First-principles data

* W₂CoB₂ (Immm): DFT-r2SCAN modulus of rigidity 228 GPa, modulus of elasticity in tension 564 GPa
* MnFeAl12 (Amm2), (110) surface: DFT-r2SCAN surface energy 1.32 J/m²
* (10-11) TaN surface (P-62m): DFT-r2SCAN surface energy 2.58 J/m²
* TaOs₃ (Pm-3m): DFT-r2SCAN D_calc 20.94 g/cm³, energy relative to competing phases 45 meV per atom, cohesive energy Ec 8.23 eV/atom, DOS(EF) 0.97 per eV per atom